Calculated properties

With DFT (r2SCAN), we obtain for the (110) facet of ScAg₈ [I4/mmm, no. 139] (film 18.3 angstroms in thickness) a calculated band gap of 0.0 eV.
With optPBE-vdW, we obtain for the (11-20) facet of SnSi₃C [R3m, no. 160] (film 5.5 angstroms in thickness) a DOS within ~0.2 eV of EF of 0.249 states/eV per atom.
With HSE06@PBE, we obtain for the (110) facet of tetragonal AgGaS₂ (film 12.0 angstroms in thickness) a VBM depth below vacuum of 6.8 eV.
Calculations on a sheet of W2Mo3S9Se [Cm] (1 layer) with DFT (LDA) yield a mh* (harmonic average over directions) of 2.509 mₑ.
Calculations on Mn substituting for Rh in Ru2RhAl3 [P4/mmm] (1 in 4) with rMS-RPBEl (remark: doubtful: it includes the strain energy of another functional's geometry) yield an energy of substitution of 1.6 eV.
With PET-OMat-S (machine-learned potential), we obtain for lead substituting for bismuth (Pb_Bi) in YBiO₃ [C2/c, no. 15] (site fraction 1/8) an energy of substitution of 0.8 eV.
With DFT (r2SCAN), we obtain for the (110) surface of Co2Pd2Ni [I4mm] (3.7 Å film) a surface formation energy of 2.0 J m⁻².
With DFT-PBEsol, we obtain for a neutral Nb vacancy in NbPd6Zn [P4/mmm] (32-atom cell) a DOS within ~0.4 eV of EF of 0.784 states/eV per atom.
With hybrid DFT (HSE06), we obtain for AlIn₂GaP₃Sb [Pm, no. 6] a S-wave velocity of the polycrystalline material of 2.922 km/s and a Debye temperature from elastic wave velocities of 330.6 K.
With DFT (LDA), we obtain for manganese substituting for silicon (Mn_Si) in NiSi₂ [Fm-3m, no. 225] (site fraction 1/16) (remark: doubtful: it includes the strain energy of another functional's geometry) an energy of substitution of 0.2 eV.
Calculations on cobalt substituting for iron (Co_Fe) in Hf₂FeIr [Fm-3m, no. 225] (site fraction 1/8) with DFT-PBEsol yield an energy of substitution of 0.0 eV.
With DFT-PBEsol, we obtain for the (110) surface of Mg3ZnAl [C2/m] (8.3 Å film) a workfunction of 3.6 eV.
Calculations on sulfur substituting for nitrogen (S_N) (site 2 of 2) in Ti₄AlN₃ MAX phase (doped with 16.7% sulfur) with TM (remark: doubtful) yield a total magnetization of the cell of 0.404 Bohr magnetons and a largest atomic spin magnetic moment of 0.157 Bohr magnetons.
With DFT (r2SCAN), we obtain for a neutral vacant oxygen site (Va_O) (next to 1 Fe and 1 Ru) in Ba₃RuFe₂O₉ [P-3m1, no. 164] (30-atom simulation cell, with respect to the elemental phases) an energy of formation of 2.7 eV.
With DFT (r2SCAN), we obtain for Fe₅PtPd₄ [P4/mmm, no. 123] a net magnetization of 1.8 μB/atom.
In experiments on Rb2NaCrF6 (Fm-3m), a = 8.418 Å (cubic elpasolite). Calculations on Rb2NaCrF6 [Fm-3m] with DFT (r2SCAN) yield a lattice parameter along the a axis of 8.393 Å.
With DFT-PBEsol, we obtain for Hg₂Ge₂P₃As [C2, no. 5] a bulk modulus of 71 GPa.
Calculations on Sr₃Au₆Zn₃Al₂Ga [F222, no. 22] with DFT (r2SCAN) yield an average distance d_avg from Al to the 4 nearest atoms of 2.585 Å.
Calculations on the (100) facet of MgYAl₄ [Immm, no. 71] (film 8.9 angstroms in thickness) with DFT-PBEsol yield a surface formation energy of 1.2 J m⁻².
With DFT-PBEsol, we obtain for europium substituting for barium (Eu_Ba) in hexagonal perovskite BaNiO₃ (site fraction 1/6) a total magnetization of the cell of 7 Bohr magnetons and a largest atomic spin magnetic moment of 6.436 Bohr magnetons.
With DFT (r2SCAN), we obtain for the (001) facet of Sc₂ZrN₃ [Immm, no. 71] (film 19.1 angstroms in thickness) a surface formation energy of 2.8 J m⁻².
Calculations on a neutral interstitial nitrogen atom (Nᵢ) in RuPtO₄ [P2₁/c, no. 14] (supercell size: 24 atoms) with OFR2 yield a DOS within ~0.4 eV of EF of 0.443 states/eV per atom.
Calculations on SrNiO₃ [P6₃mc, no. 186] with LDA+U yield a calculated direct band gap of 1.669 eV.
Calculations on the (001) facet of Mg₄YPt₂ [P4₂/mnm, no. 136] (film 8.9 angstroms in thickness) with hybrid DFT (HSE06) (remark: doubtful: it includes the strain energy of another functional's geometry) yield a surface formation energy of 1.1 J m⁻².